With r2SCAN, we obtain for InSnSb in F-43m an atomic volume of 30.9 Å³ per atom.
Calculations on NbRuSb half-Heusler with RPA@r2SCAN yield a formation energy from the elements of -0.49 eV/atom.
With PET-MAD-S 1.6 (machine-learned potential), we obtain for Ir$_{3}$Zn in Cmmm, orthorhombic an isotropic shear modulus μ (Hill approximation) of 119.9 GPa, an aggregate Young's modulus Y (VRH) of 309.6 GPa, a Poisson's ratio (Hill) of 0.291, a longitudinal wave velocity of the polycrystalline aggregate of 4.638 km/s, a v$_{t}$ (polycrystal) of 2.517 km/s and a Debye temperature from elastic wave velocities of 346.2 K.
Calculations on Pt$_{3}$CuAl$_{2}$ in P3m1, trigonal (+1.2% isotropic strain within the (0001) plane) with PET-MAD-S 1.6 (machine-learned potential) (remark: without LO-TO splitting) yield a highest phonon wavenumber at q = 0 (without LO–TO splitting) of 417 cm^-1.
Calculations on Zn3PI3 in Pm with r2SCAN yield a frequency of the lowest Γ-point optical mode (negative values denote imaginary frequencies) of 38.70 cm^-1, an average high-frequency dielectric constant of 5.383 and a long-wavelength refractive index n$_{∞}$ averaged over polarisation directions of 2.320.
With PBEsol, we obtain for CaHfCu$_{2}$ in P4/mmm, tetragonal a Debye temperature from elastic wave velocities of 270.6 K.
Calculations on MgZnSSe in Pmm2, orthorhombic ((001)-plane biaxial strain: +2%, cell clamped out of plane) with HSE12 yield a calculated energy gap of 3.36 eV.
Calculations on ScAg$_{5}$ in P4/mmm, tetragonal with r2SCAN+rVV10 (remark: doubtful: it includes the strain energy of another functional's geometry) yield a formation energy from the elements of -0.10 eV/atom.
With r2SCAN, we obtain for Hg2Zn3S2Te3 in Imm2 (+2% uniaxial strain along [100]) (remark: without LO-TO splitting) a highest phonon wavenumber at q = 0 (without LO–TO splitting) of 265 cm^-1.
Calculations on SrPdNiZn in R3m, rhombohedral with PBEsol yield an incompressibility of 67 GPa.
With SevenNet-0+D3(BJ) (machine-learned potential), we obtain for Zn$_{2}$SnSiO$_{6}$ in R3, rhombohedral an atomic volume of 10.4 Å³ per atom.
Calculations on V$_{2}$TiMoS$_{8}$ in Pmm2, orthorhombic with rVV10 yield a frequency of the lowest Γ-point optical mode (negative values denote imaginary frequencies) of 26.31 cm^-1.
With r2SCAN, we obtain for Ti$_{3}$InZn$_{2}$ in P4/mmm, tetragonal a phonon-limited in-plane resistivity ρ$_{ab}$ at 300 K of 30.68 μΩ-cm, a phonon resistivity ρ$_{ph}$ parallel to c at T = 300 K of 50.13 μΩ-cm, a λ of 0.388 and a 300 K electron mean free path of 3.734 nm.
With PBEsol+D3(BJ), we obtain for CsNaMg$_{2}$SbAs in Imm2, orthorhombic a calculated energy gap of 0.77 eV.
Calculations on Ge$_{3}$Sn in R-3m, rhombohedral with r2SCAN (remark: without LO-TO splitting) yield a highest phonon wavenumber at q = 0 (without LO–TO splitting) of 281 cm^-1.
With PBEsol, we obtain for TiS$_{2}$ in Pca2$_{1}$, orthorhombic (at the lattice parameters of HfS$_{2}$) (remark: without LO-TO splitting) a highest phonon wavenumber at q = 0 (without LO–TO splitting) of 352 cm^-1.
With PBEsol, we obtain for Al$_{3}$BP$_{3}$Sb in P3m1, trigonal (6 GPa) a (V − V$_{0}$)/V$_{0}$ of -6.419 %.
With PBEsol, we obtain for Mg$_{2}$ZnCdHf$_{2}$O$_{8}$ in Imm2, orthorhombic (at the lattice parameters of Mg$_{2}$ZnCdPt$_{2}$O$_{8}$) a calculated energy gap of 3.16 eV.
With OFR2, we obtain for ScRh$_{2}$PtB in P4/mmm, tetragonal a formation energy from the elements of -0.79 eV/atom.
When CaH2 (Pnma) is measured, the formation enthalpy is -188 kJ/mol (298 K, calorimetry). Calculations on CaH$_{2}$ in Fm-3m, cubic with TPSS yield a formation energy from the elements of -0.62 eV/atom.
With r2SCAN, we obtain for MoRu$_{7}$ in Fmm2, orthorhombic a DOS within ~0.2 eV of E$_{F}$ of 0.743 states/eV per atom.
Calculations on Ti$_{2}$NiAl$_{3}$ in R-3m, rhombohedral with HSE06 yield a calculated energy gap of 0.00 eV.
With r2SCAN, we obtain for MgZr$_{3}$ in I4/mmm, tetragonal (+0.75% isotropic strain within the (001) plane) a frequency of the lowest Γ-point optical mode (negative values denote imaginary frequencies) of 107.5 cm^-1.
Calculations on YAg$_{2}$GaS$_{4}$ in I-4, tetragonal with r2SCAN+D3(BJ)-ATM yield a calculated direct gap E$_{g}$,dir of 2.240 eV.
With HSE03, we obtain for Hf$_{4}$N in Pm-3m, cubic (uniaxially strained by -0.75% along [001]) a DOS within ~0.2 eV of E$_{F}$ of 0.821 states/eV per atom, a strain energy per atom of 0.564 meV per atom and a uniaxial stress (tension positive) of -1.366 GPa.
With LDA, we obtain for BaIn$_{2}$Te$_{2}$Se$_{2}$ in C2, monoclinic a formation energy from the elements of -0.88 eV/atom.
With PBEsol, we obtain for RbZnSbI$_{6}$ in P312, trigonal an elastic modulus C$_{33}$ of 9.20 GPa, an elastic modulus C$_{44}$ of 4.38 GPa, a Poisson's ratio (Hill) of 0.331, a longitudinal wave velocity of the polycrystalline aggregate of 1.931 km/s, a v$_{t}$ (polycrystal) of 0.970 km/s and a Debye temperature from elastic wave velocities of 91.85 K.
With rSCAN, we obtain for NiRhAl$_{2}$ in P3m1, trigonal a formation energy from the elements of -0.29 eV/atom.
Calculations on MnBeZn2O4 in I-42m with r2SCAN (remark: without LO-TO splitting) yield a highest phonon wavenumber at q = 0 (without LO–TO splitting) of 664 cm^-1.
With DD-r2SCANH, we obtain for Li2MgCdAs2 in P-4m2 a calculated direct gap E$_{g}$,dir of 1.780 eV.
With HSE06, we obtain for TiAlC$_{2}$ in P4/mmm, tetragonal an elastic modulus C$_{13}$ of 147.3 GPa, an elastic modulus C$_{33}$ of 393.1 GPa, an elastic modulus C$_{44}$ of 104.2 GPa, a Poisson's ratio (Hill) of 0.286, a longitudinal wave velocity of the polycrystalline aggregate of 9.699 km/s and a v$_{t}$ (polycrystal) of 5.306 km/s.
With PET-OMat-S (machine-learned potential), we obtain for LaHfAu2Ga2 in P-6m2 an isotropic shear modulus μ (Hill approximation) of 43.50 GPa, an aggregate Young's modulus Y (VRH) of 113.0 GPa, an elastic modulus C$_{11}$ of 181.9 GPa, an elastic modulus C$_{12}$ of 83.34 GPa, an elastic modulus C$_{13}$ of 53.74 GPa and an elastic modulus C$_{33}$ of 124.0 GPa.